Within r2SCAN on r2SCAN+rVV10 geometries, the reaction Sr-O + HCl → Sr-Cl + H-O of one molecule with one Sr-O bond in a-SrTiO3 (avg. over 3 typical bond sites) (remark: the same calculation in r2SCAN+rVV10 missed its lab check on reaction energies; a learned potential made the glass; the search is unsure in glasses with a metal; at some sites the attacked bond doesn't fully break; at some sites it includes a lasting rearrangement of the glass) is found to have a ΔE_rxn (vs. free molecule + empty glass, negative = favourable) of -0.06 eV. Within r2SCAN+rVV10, the band of the O-H stretch of hydrogen-bonded OH bonded to two Al (2 modes per cell) at the reacting site before the step O-H* + (O)2MoF4* → (O)3MoF3* + HF (earlier: MoF6 binds at O-H and loses F as HF, then the grafted group loses F as HF to another O-H) on hydroxylated α-Al2O3(0001) surface with 15.3 bridging OH groups per nm² (supercell cross-section 1.4 nm²) (remark: such values missed their lab check in r2SCAN+rVV10) is found to have an ω_harm (intensity-weighted mean) of 3652 cm⁻¹ and a harmonic wavenumber with deuterium substituted for hydrogen of 2660 cm⁻¹. Within CCSD(T)//ωB97X-D3(BJ), the gas-phase ion-pair formation e⁻ + Te(NEt2)(OH) → Te(NEt2)⁺ + OH⁻ + e⁻ (remark: not checked against measurements; a ground state's spin is unsure) is found to have a 0 K thermochemical limit for the reaction of 8.20 eV. Within PBEsol, the band of the antisymmetric Hf-O stretch of O bonded to C and Hf (mixed with the O-C stretch of CH3 bonded to O; one mode per cell) at the reacting site before the step O-H* + O-Hf(OMe)3* → (O)2Hf(OMe)2* + MeOH (earlier: Hf(OMe)4 monomer binds at O-H and loses OMe as MeOH) on a-SiO2 with 4.1 surface OH sites per nm² (supercell cross-section 1.5 nm²) (remark: not checked against measurements; one small patch, and a learned potential made the glass; less sure, as it couples to atoms that were held; rough, from few k-points) is found to have a sum of the two in-plane components of the infrared intensity per cell of 59 km/mol. Within r2SCAN, an O atom (bonded to 3 Ga; 3.19 Å from the defect) at interstitial H (charge +1; as a hydroxyl; nearest metals Ga at 2.5 Å, Ga at 2.5 Å, Ga at 2.6 Å, Ga at 2.8 Å and Ga at 2.8 Å) in amorphous Ga2O3 (remark: not checked against measurements; a learned potential made the glass; without the cell's charged background, about 0.2 eV higher per unit of positive charge; with the core hole its sign may differ) is found to have an initial-state contribution to the O 1s binding energy shift from the average over O atoms in the defect-free film of -0.15 eV and an initial-state O 1s core-level shift (CLS) from the same atom's binding energy in the pristine structure of 0.30 eV. Interstitial argon diffusion in cobalt silicide CoSi2 (Fm-3m, #225) (Ar on the Co sublattice in equilibrium, displaced Co ejected, ambient 1 bar of Ar, dilute-limit, compound formation neglected) was studied in RPBE + harmonic transition-state theory on rescaled r2SCAN geometries and vibrations (remark: not checked against measurements; the small cell strains the saddle, raising its energy; one saddle of the network is mostly a move of host atoms, with an assumed prefactor; an unconverged hop may be higher; a lower path may have been missed), where its base-10 logarithm of the permeability in atoms per meter per second at 100 °C equals -122.5, its base-10 logarithm of the permeability in atoms per meter per second at 400 °C equals -60.8 and its base-10 logarithm of the permeability in atoms per meter per second at 800 °C equals -32.1. Within LC-ωPBE-D3(BJ)/SMD//B3LYP-D4, H3PO4-mediated Al–N bond scission in the AlN model cluster Al(OH)F(H2O)-NHAl(OH)2(H2O) in water (3 extra explicit H2O, [etchant] = 1 M, incoming ligand coordinates to the metal first) (remark: this method missed its lab check; no saddle was found, so a constrained structure stands in for it; includes the metal's uptake of water; the metal may hold too few waters; forms with a further bridge, which can be much lower, were left out) is found to have a Gibbs free energy of TS2 (Al–N bond cleavage) relative to the separated reactants at 25 °C of -4.3 kJ mol⁻¹. Within RPBE, grain boundary diffusion of Pt along the Σ5 (310)[001] symmetric tilt grain boundary in fcc Rh (remark: the same calculation in r2SCAN missed its lab check; may depend on the cell's width) is found to have a total activation energy for diffusion along [001] of 1.44 eV, a change in diffusion activation energy from bulk to boundary (direction of lowest activation energy) of -1.92 eV and a Qgb,min − Q_bulk + E_seg of -2.08 eV. Within r2SCAN+rVV10, the reaction HCl(g) → HCl(surface, split or whole) on H-saturated Ge(110) (one H bonded to each top Ge atom) after 0.7 HCl per nm² have been adsorbed (1.36 nm^2 surface supercell) (remark: this method missed its lab check on metals; a rebuilt layer, which a real surface needn't reach) is found to have a mean reaction energy between zero coverage and this coverage of -0.17 eV. an adlayer of CuCp on Al/Cu-terminated θ-CuAl2(101) (cell cross-section 1.41 nm^2) was studied in RPBE//rev-vdW-DF2 (remark: not checked against measurements; at best metastable in rev-vdW-DF2; lies above a mixture of thinner and denser layers in rev-vdW-DF2), where its integral formation energy per adsorbate at 2.1 nm⁻², Cu(s)/CH4(g)/H2(g) references equals 6.59 eV. Within HISS, N on C's site next to a vacancy of C in C (Fd-3m) (net spin 2 μB at charge -1 and 1 μB at charge -2) (remark: such values missed their lab check) is found to have a relaxation energy in charge state -1, from the equilibrium geometry of charge state -2 of 0.11 eV, a Huang–Rhys S of the final charge state -1 after a vertical transition at the geometry of charge state -2 of 1.3, an effective vibrational quantum ħΩ at charge -1 along the generalized coordinate Q between charge states -1 and -2 of 83 meV, a relaxation energy in charge state -2, from the equilibrium geometry of charge state -1 of 0.12 eV, a Huang–Rhys S of the final charge state -2 after a vertical transition at the geometry of charge state -1 of 1.3 and an effective vibrational quantum ħΩ at charge -2 along the generalized coordinate Q between charge states -1 and -2 of 86 meV. Within r2SCAN ΔSCF on HSE06 geometries, a Ge atom (bonded to 2 Si at 2.41 to 2.58 Å and 2 Ge at 2.45 to 2.46 Å; 4.2 Å from the defect's centre; 7.7 Å into the Si0.5Ge0.5 from the other interface) at interstitial H (charge -1; 7.9 Å into the Si0.5Ge0.5 from the interface) in a stack of Si0.5Ge0.5(001)/SiO2 heterostructure with the Si0.5Ge0.5 epitaxially strained to Si (remark: atoms' shifts narrowly missed their lab check; one small model of the interface; the alloy is an ordered stand-in) is found to have a Ge 2p binding energy shift with respect to the same atom without the defect of -0.71 eV. thermal ALD of Pt on Pt(111) from Pt(acac)2, then B2H6 (doses: 10 Pa for 2 s then 100 Pa for 10 s, with 5 s purges, acac: acetylacetonate) was studied in a mean-field microkinetic model on optB88-vdW//rev-vdW-DF2 (worse than guessing on published processes) (remark: this model missed its lab check; the model has no sink for the precursor's carbon, so any that stays limits growth; saturation is unsure, as dense layers rebuild the surface; no growth of Pt, with solid B favoured; that may be false, as this functional puts deposition too far uphill), where its net growth per cycle (GPC) of Pt at 200 °C equals 0.00 atoms/nm² and its net growth per cycle (GPC) of Pt at 300 °C equals 0.12 atoms/nm². Within r2SCAN, ordered Mn-for-W substitution (1 per 16 W sites) in W (Im-3m, #229) (neutral W15Mn supercell, space group Pm-3m, uniaxial tension along [100], transverse stresses relaxed) is found to have a total magnetisation of a 16-atom cell strained 0% in tension of 2.77 μ_B, a total magnetisation of a 16-atom cell strained 1% in tension of 2.78 μ_B, a total magnetisation of a 16-atom cell strained 2.5% in tension of 2.82 μ_B, a total magnetisation of a 16-atom cell strained 5% in tension of 2.8 μ_B, a total magnetisation of a 16-atom cell strained 7.5% in tension of 2.74 μ_B and a total magnetisation of a 16-atom cell strained 10% in tension of 2.73 μ_B. ring-opening reaction of cyclo[CCCHCHCH]* to adsorbed CCHCHCHC over Ir(100) was studied in optB88-vdW//rev-vdW-DF2 (remark: the same calculation in rev-vdW-DF2 missed its lab check), where its forward activation barrier from the adsorbed reactant equals 0.83 eV. Na substituting for Ti in amorphous Ti38B25N37 (mean of the per-site values) was studied in RPBE on r2SCAN geometries (remark: not checked against measurements; a learned potential made the glass), where its substitutional defect formation energy (bulk Na and bulk Ti reservoirs) equals 2.52 eV. a Ge DB backed by three Ge atoms near the Ge(110)/GeO2 interface (0.9 Å into the Ge from interface 1, total charge 0, reaction: Ge• + H2 → Ge-H + H) was studied in RPBE (remark: one path at one site in one model; may include a change elsewhere in the stack; not checked against measurements), where its energy of the separated products relative to the separated reactants equals 1.73 eV. Within ωB97M-V/C-PCM//B3LYP-D4, aqueous-phase H2F3⁻ attack cleaving the Si–O linkage of a Si(OH)3-OAs(OH)2 cluster representing arsenic-doped oxide (associative pathway, 3 additional explicit waters, etchant concentration 1 mol/L) (remark: this method missed its lab check) is found to have a Δ‡G at 25 °C (greatest increase from the reactants or any preceding local minimum) of 48.2 kJ mol⁻¹ and a log10 of the Eyring rate constant per bond (s⁻¹) at 25 °C and 1 M etchant of 4.3. Within DD-r2SCAN, substitutional copper on the magnesium site (Cu_Mg) in magnesium oxide MgO (spin magnetic moments of 1 and 0 μB in charge states 0 and -1, respectively) (remark: such values missed their lab check) is found to have a relaxation energy in charge state 0, from the equilibrium geometry of charge state -1 of 1.48 eV, a Huang–Rhys S of the final charge state 0 after a vertical transition at the geometry of charge state -1 of 21, an effective vibrational quantum ħΩ at charge 0 along the generalized coordinate Q between charge states 0 and -1 of 67 meV, a relaxation energy in charge state -1, from the equilibrium geometry of charge state 0 of 1.51 eV, a Huang–Rhys S of the final charge state -1 after a vertical transition at the geometry of charge state 0 of 21 and an effective vibrational quantum ħΩ at charge -1 along the generalized coordinate Q between charge states 0 and -1 of 66 meV. Within RPBE-D3//r2SCAN+rVV10, GaMe3 adsorbed on bare InAs(110) (coverage 0.64 per nm², intact) (remark: the same calculation in r2SCAN+rVV10 missed its lab check) is found to have an E_ads (negative for stable adsorption) of -0.78 eV. Within HSE06 on r2SCAN geometries, a Zn atom (neighbours O at 1.90, 1.95, 2.00 and 2.03 Å; nearest metal Zn at 2.88 Å; 3.94 Å from the defect) at interstitial H (charge +1; as a hydroxyl; nearest metals Zn at 2.3 Å, Ga at 2.3 Å, Zn at 2.8 Å, Ga at 2.9 Å and Ga at 3.0 Å) in In-Ga-Zn oxide (amorphous, 1:3:2 metal atomic ratio) (remark: such values missed their lab check; a learned potential made the glass; includes a lasting rearrangement of the glass) is found to have a nuclear quadrupole coupling constant C_Q of ⁶⁷Zn of -25.5 MHz and a quadrupolar asymmetry of 0.16. an interstitial Ni atom in organosilicate glass (SiCOH) with a single methyl group per Si (defect charge 0, ensemble average over cells) was studied in r2SCAN (remark: not checked against measurements; the glass is a bond-switching model), where its barrier for 10 Å migration out of its deepest site equals 1.34 eV. hydrolysis of the Si–O bond in the SiO2 cluster model SiF3-OSi(OH)3 by H2O in aqueous solution (model with 4 extra explicit waters, reacting associatively in pure water) was studied in ωB97M-V/SMD//B3LYP-D4 (remark: this method missed its lab check), where its Δ‡G at 25 °C (greatest increase from the reactants or any preceding local minimum) equals 35.1 kJ mol⁻¹ and its log10(k_Eyring/s⁻¹) per bond at 25 °C in pure water equals 6.6. Within HSE06-D3(BJ)//r2SCAN+rVV10, the etch step (*N)3Si(NH2) + HCl(g) → (*N)3SiCl + NH3(g) (HCl replacing NH2) on a-Si3N4 surface at coverages of 4.3 nm⁻² for NH2 and 4.3 nm⁻² for NH (surface Si with pre-reaction bonds to N of 1.73, 1.73, 1.79 and 1.79 Å, of which the 1.73 Å one breaks, lateral cell area 1.16 nm²) (remark: r2SCAN+rVV10 missed its lab check on barriers; a higher saddle may lie on the way; its edge-sharing tetrahedra may be unusually reactive; one patch of a glass that a learned potential made; one site of one small amorphous model; the saddle covers only a later part of the step; the saddle covers only part of the step; the surface is metastable, as it has a lower form) is found to have an E(TS) − E(adsorbed products) of 0.88 eV.